DFT results

[PBEsol (partly with r2SCAN force constants) + T-matrix and Boltzmann transport] zinc-blende GaSb, sodium replacing gallium (Na_Ga), q = -2, Na relaxed into a vacancy–Na_i-like complex, phonon–electron scattering omitted, n_def = 1 × 10^20 cm^-3 (remark: the same calculation in r2SCAN missed its lab check on dopants that give free carriers; the defect's scattering is probably a little low; from a small supercell, whose images affect the defect strongly; the host's gap nearly or wholly closes in this functional): mean inverse phonon lifetime at 0.5 THz from defect-induced force-constant changes alone = 0.59 ns⁻¹, mean inverse phonon lifetime at 1 THz from defect-induced force-constant changes alone = 53 ns⁻¹, mean inverse phonon lifetime at 1.5 THz from defect-induced force-constant changes alone = 80 ns⁻¹, mean inverse phonon lifetime at 2 THz from defect-induced force-constant changes alone = 110 ns⁻¹, mean inverse phonon lifetime at 3 THz from defect-induced force-constant changes alone = 50 ns⁻¹